monoclinic KCaVO4 in P21/c, temperature: 300
functional: Boltzmann equation in the hybrid HSE06
average lattice thermal conductivity at 300 K from the Boltzmann transport equation (HSE06): 0.82 W/m-K
LTC in the most thermally resistive direction at 300 K from the phonon Boltzmann equation at the HSE06 level: 0.76 W/m-K
κ_L anisotropy (max/min) at 300 K from the HSE06 phonon BTE: 1.22
HSE06-BTE average phonon linewidth normalized by frequency at 300 K: 7.42 %
relative coherence contribution to the lattice thermal conductivity at 300 K (BTE, HSE06): 44.61 %

Ca3WO6 in Pc, temperature: 300
functional: Boltzmann equation in the hybrid HSE06
average lattice thermal conductivity at 300 K from the Boltzmann transport equation (HSE06): 2.28 W/m-K
LTC in the most thermally resistive direction at 300 K from the phonon Boltzmann equation at the HSE06 level: 2.08 W/m-K
κ_L anisotropy (max/min) at 300 K from the HSE06 phonon BTE: 1.23
HSE06-BTE average phonon linewidth normalized by frequency at 300 K: 3.66 %
relative coherence contribution to the lattice thermal conductivity at 300 K (BTE, HSE06): 30.39 %

rhombohedral NaAlSi3As2 in R3m, temperature: 300
functional: Boltzmann equation in the hybrid HSE06
average lattice thermal conductivity at 300 K from the Boltzmann transport equation (HSE06): 11.18 W/m-K
phonon thermal conductivity κ_ph at 300 K in the direction of poorest heat conduction, calculated with HSE06: 1.77 W/m-K
κ_lat anisotropy (most conductive over least conductive direction) at T = 300 K in HSE06: 9
mean phonon Γ/ω (HSE06, 300 K): 0.7 %
relative coherence contribution to the lattice thermal conductivity at 300 K (BTE, HSE06): 0.61 %

Ge2Se in Cmmm, temperature: 300
functional: Boltzmann equation in the hybrid HSE06
remark: k-mesh untested
average lattice thermal conductivity at 300 K from the Boltzmann transport equation (HSE06): 8.10 W/m-K
LTC in the most thermally resistive direction at 300 K from the phonon Boltzmann equation at the HSE06 level: 3.72 W/m-K
κ_L anisotropy (max/min) at 300 K from the HSE06 phonon BTE: 4.01

MgSi2P2Cl2 in R-3m, temperature: 300
functional: Boltzmann equation in the hybrid HSE06+D3
average lattice thermal conductivity at 300 K from the Boltzmann transport equation (HSE06): 26.54 W/m-K
LTC in the most thermally resistive direction at 300 K from the phonon Boltzmann equation at the HSE06 level: 1.60 W/m-K
κ_L anisotropy (max/min) at 300 K from the HSE06 phonon BTE: 24.42
HSE06-BTE average phonon linewidth normalized by frequency at 300 K: 1.10 %
relative coherence contribution to the lattice thermal conductivity at 300 K (BTE, HSE06): 0.00 %

Ti2Co2SnTe in P-4m2, temperature: 300
functional: Boltzmann equation in the hybrid HSE06
average lattice thermal conductivity at 300 K from the Boltzmann transport equation (HSE06): 20.80 W/m-K
LTC in the most thermally resistive direction at 300 K from the phonon Boltzmann equation at the HSE06 level: 19.54 W/m-K
κ_L anisotropy (max/min) at 300 K from the HSE06 phonon BTE: 1.10
HSE06-BTE average phonon linewidth normalized by frequency at 300 K: 0.41 %
relative coherence contribution to the lattice thermal conductivity at 300 K (BTE, HSE06): 0.53 %

rhombohedral GaAlO3 in R-3, temperature: 300
functional: Boltzmann equation in the hybrid HSE06
average lattice thermal conductivity at 300 K from the Boltzmann transport equation (HSE06): 15.71 W/m-K
phonon thermal conductivity κ_ph at 300 K in the direction of poorest heat conduction, calculated with HSE06: 15.0 W/m-K
κ_L anisotropy (max/min) at 300 K from the HSE06 phonon BTE: 1.14
HSE06-BTE average phonon linewidth normalized by frequency at 300 K: 1.30 %
relative coherence contribution to the lattice thermal conductivity at 300 K (BTE, HSE06): 3.00 %

cubic AlSb, temperature: 300
functional: Boltzmann equation in the hybrid HSE06
average lattice thermal conductivity at 300 K from the Boltzmann transport equation (HSE06): 60.69 W/m-K
LTC in the most thermally resistive direction at 300 K from the phonon Boltzmann equation at the HSE06 level: 60.69 W/m-K
κ_L anisotropy (max/min) at 300 K from the HSE06 phonon BTE: 1.00
HSE06-BTE average phonon linewidth normalized by frequency at 300 K: 0.16 %
relative coherence contribution to the lattice thermal conductivity at 300 K (BTE, HSE06): 0.40 %
experiment: thermal conductivity = 0.57 W/(cm K) (cubic, 300 K)

orthorhombic CoAl5Te3O18 in Cmm2, temperature: 300
functional: Boltzmann equation in the hybrid HSE06
average lattice thermal conductivity at 300 K from the Boltzmann transport equation (HSE06): 29.20 W/m-K
LTC in the most thermally resistive direction at 300 K from the phonon Boltzmann equation at the HSE06 level: 27.92 W/m-K
κ_L anisotropy (max/min) at 300 K from the HSE06 phonon BTE: 1.07
HSE06-BTE average phonon linewidth normalized by frequency at 300 K: 0.58 %

Zn3HfTaN5 in P21, temperature: 300
functional: Boltzmann equation in the hybrid HSE06
average lattice thermal conductivity at 300 K from the Boltzmann transport equation (HSE06): 16.33 W/m-K
phonon thermal conductivity κ_ph at 300 K in the direction of poorest heat conduction, calculated with HSE06: 14.3 W/m-K
κ_L anisotropy (max/min) at 300 K from the HSE06 phonon BTE: 1.23
HSE06-BTE average phonon linewidth normalized by frequency at 300 K: 0.83 %
relative coherence contribution to the lattice thermal conductivity at 300 K (BTE, HSE06): 1.39 %

trigonal MgBe7O8 in P3m1, temperature: 300, grain: 20
functional: Boltzmann equation in the hybrid HSE06
average lattice thermal conductivity at 300 K from the Boltzmann transport equation (HSE06): 50.37 W/m-K
LTC in the most thermally resistive direction at 300 K from the phonon Boltzmann equation at the HSE06 level: 47.40 W/m-K
κ_L anisotropy (max/min) at 300 K from the HSE06 phonon BTE: 1.19
HSE06-BTE average phonon linewidth normalized by frequency at 300 K: 0.40 %
isotropically averaged κ_ph for 20 nm grains at 300 K at the HSE06 level: 14.6 W/m-K

K2Pd3Te4 in Fddd, temperature: 300
functional: Boltzmann equation in the hybrid HSE06
average lattice thermal conductivity at 300 K from the Boltzmann transport equation (HSE06): 0.36 W/m-K
LTC in the most thermally resistive direction at 300 K from the phonon Boltzmann equation at the HSE06 level: 0.18 W/m-K
κ_L anisotropy (max/min) at 300 K from the HSE06 phonon BTE: 2.65
HSE06-BTE average phonon linewidth normalized by frequency at 300 K: 7.40 %
relative coherence contribution to the lattice thermal conductivity at 300 K (BTE, HSE06): 26.00 %

orthorhombic NiTeO3 in Pnma, temperature: 300
functional: Boltzmann equation in the hybrid HSE06
remark: without scattering by spins
average lattice thermal conductivity at 300 K from the Boltzmann transport equation (HSE06): 4.03 W/m-K
LTC in the most thermally resistive direction at 300 K from the phonon Boltzmann equation at the HSE06 level: 3.80 W/m-K
κ_L anisotropy (max/min) at 300 K from the HSE06 phonon BTE: 1.14

wurtzite AlN, temperature: 300
functional: Boltzmann equation in the hybrid HSE06
average lattice thermal conductivity at 300 K from the Boltzmann transport equation (HSE06): 332.96 W/m-K
LTC in the most thermally resistive direction at 300 K from the phonon Boltzmann equation at the HSE06 level: 311.84 W/m-K
κ_L anisotropy (max/min) at 300 K from the HSE06 phonon BTE: 1.10
HSE06-BTE average phonon linewidth normalized by frequency at 300 K: 0.20 %
relative coherence contribution to the lattice thermal conductivity at 300 K (BTE, HSE06): 0.00 %
experiment: thermal conductivity = 285 W/(m K) (hexagonal)

orthorhombic GdAl(BO3)2 in Ibam, temperature: 300
functional: Boltzmann equation in the hybrid HSE06
remark: without scattering by spins
average lattice thermal conductivity at 300 K from the Boltzmann transport equation (HSE06): 4.86 W/m-K
LTC in the most thermally resistive direction at 300 K from the phonon Boltzmann equation at the HSE06 level: 3.99 W/m-K
κ_L anisotropy (max/min) at 300 K from the HSE06 phonon BTE: 1.34

orthorhombic ZnAl2GeN4 in Pmn21, temperature: 300
functional: Boltzmann equation in the hybrid HSE06
average lattice thermal conductivity at 300 K from the Boltzmann transport equation (HSE06): 72.13 W/m-K
phonon thermal conductivity κ_ph at 300 K in the direction of poorest heat conduction, calculated with HSE06: 64.0 W/m-K
κ_L anisotropy (max/min) at 300 K from the HSE06 phonon BTE: 1.19
HSE06-BTE average phonon linewidth normalized by frequency at 300 K: 0.43 %
relative coherence contribution to the lattice thermal conductivity at 300 K (BTE, HSE06): 0.22 %

rhombohedral ZnAlAsSe in R3m, temperature: 300, grain: 20
functional: Boltzmann equation in the hybrid HSE06
average lattice thermal conductivity at 300 K from the Boltzmann transport equation (HSE06): 18.11 W/m-K
LTC in the most thermally resistive direction at 300 K from the phonon Boltzmann equation at the HSE06 level: 16.11 W/m-K
κ_L anisotropy (max/min) at 300 K from the HSE06 phonon BTE: 1.19
HSE06-BTE average phonon linewidth normalized by frequency at 300 K: 0.65 %
relative coherence contribution to the lattice thermal conductivity at 300 K (BTE, HSE06): 0.41 %
isotropically averaged κ_ph for 20 nm grains at 300 K at the HSE06 level: 4.37 W/m-K

schiavinatoite (NbBO4), temperature: 300
functional: Boltzmann equation in the hybrid HSE06
average lattice thermal conductivity at 300 K from the Boltzmann transport equation (HSE06): 40.60 W/m-K
LTC in the most thermally resistive direction at 300 K from the phonon Boltzmann equation at the HSE06 level: 36.04 W/m-K
κ_L anisotropy (max/min) at 300 K from the HSE06 phonon BTE: 1.38
HSE06-BTE average phonon linewidth normalized by frequency at 300 K: 0.62 %
relative coherence contribution to the lattice thermal conductivity at 300 K (BTE, HSE06): 1.27 %

tetragonal Be2ZnAs2 in P-421m, temperature: 300
functional: Boltzmann equation in the hybrid HSE06
average lattice thermal conductivity at 300 K from the Boltzmann transport equation (HSE06): 8.00 W/m-K
LTC in the most thermally resistive direction at 300 K from the phonon Boltzmann equation at the HSE06 level: 7.84 W/m-K
κ_L anisotropy (max/min) at 300 K from the HSE06 phonon BTE: 1.06
HSE06-BTE average phonon linewidth normalized by frequency at 300 K: 1.45 %

tetragonal Li2AuTaTe4 in P-42m, temperature: 300
functional: Boltzmann equation in the hybrid HSE06
average lattice thermal conductivity at 300 K from the Boltzmann transport equation (HSE06): 2.33 W/m-K
LTC in the most thermally resistive direction at 300 K from the phonon Boltzmann equation at the HSE06 level: 1.48 W/m-K
κ_L anisotropy (max/min) at 300 K from the HSE06 phonon BTE: 2.73
mean phonon Γ/ω (HSE06, 300 K): 3.1 %
relative coherence contribution to the lattice thermal conductivity at 300 K (BTE, HSE06): 1.78 %

TlCu3Sc2S5 in Cmcm, temperature: 300
functional: Boltzmann equation in the hybrid HSE06
average lattice thermal conductivity at 300 K from the Boltzmann transport equation (HSE06): 1.04 W/m-K
LTC in the most thermally resistive direction at 300 K from the phonon Boltzmann equation at the HSE06 level: 0.66 W/m-K
κ_L anisotropy (max/min) at 300 K from the HSE06 phonon BTE: 2.26
mean phonon Γ/ω (HSE06, 300 K): 6.0 %
proportion of κ_lat carried by interband phonon tunnelling at 300 K in HSE06: 26 %

Zr2Ta2O9 in Amm2, temperature: 300
functional: Boltzmann equation in the hybrid HSE06
average lattice thermal conductivity at 300 K from the Boltzmann transport equation (HSE06): 9.03 W/m-K
phonon thermal conductivity κ_ph at 300 K in the direction of poorest heat conduction, calculated with HSE06: 3.76 W/m-K
κ_lat anisotropy (most conductive over least conductive direction) at T = 300 K in HSE06: 3.5
mean phonon Γ/ω (HSE06, 300 K): 2.2 %
relative coherence contribution to the lattice thermal conductivity at 300 K (BTE, HSE06): 5.61 %

monoclinic CaB2O4 in C2/c, temperature: 300
functional: Boltzmann equation in the hybrid HSE06
average lattice thermal conductivity at 300 K from the Boltzmann transport equation (HSE06): 4.96 W/m-K
phonon thermal conductivity κ_ph at 300 K in the direction of poorest heat conduction, calculated with HSE06: 2.38 W/m-K
κ_lat anisotropy (most conductive over least conductive direction) at T = 300 K in HSE06: 3.7
mean phonon Γ/ω (HSE06, 300 K): 4.1 %
relative coherence contribution to the lattice thermal conductivity at 300 K (BTE, HSE06): 8.35 %

CdAu2SnS4 in P-42c, temperature: 300
functional: Boltzmann equation in the hybrid HSE06
average lattice thermal conductivity at 300 K from the Boltzmann transport equation (HSE06): 1.42 W/m-K
phonon thermal conductivity κ_ph at 300 K in the direction of poorest heat conduction, calculated with HSE06: 1.02 W/m-K
κ_lat anisotropy (most conductive over least conductive direction) at T = 300 K in HSE06: 1.6
mean phonon Γ/ω (HSE06, 300 K): 1.7 %
relative coherence contribution to the lattice thermal conductivity at 300 K (BTE, HSE06): 7.54 %

rhombohedral Ag2NiTeO6 in R3, temperature: 300
functional: Boltzmann equation in the hybrid HSE06
average lattice thermal conductivity at 300 K from the Boltzmann transport equation (HSE06): 2.60 W/m-K
LTC in the most thermally resistive direction at 300 K from the phonon Boltzmann equation at the HSE06 level: 1.12 W/m-K
κ_L anisotropy (max/min) at 300 K from the HSE06 phonon BTE: 2.99
mean phonon Γ/ω (HSE06, 300 K): 2.4 %
proportion of κ_lat carried by interband phonon tunnelling at 300 K in HSE06: 8.00 %

trigonal KAl2GeAs in P3m1, temperature: 300
functional: Boltzmann equation in the hybrid HSE06
average lattice thermal conductivity at 300 K from the Boltzmann transport equation (HSE06): 5.55 W/m-K
LTC in the most thermally resistive direction at 300 K from the phonon Boltzmann equation at the HSE06 level: 1.90 W/m-K
κ_L anisotropy (max/min) at 300 K from the HSE06 phonon BTE: 3.89
HSE06-BTE average phonon linewidth normalized by frequency at 300 K: 1.54 %
relative coherence contribution to the lattice thermal conductivity at 300 K (BTE, HSE06): 1.55 %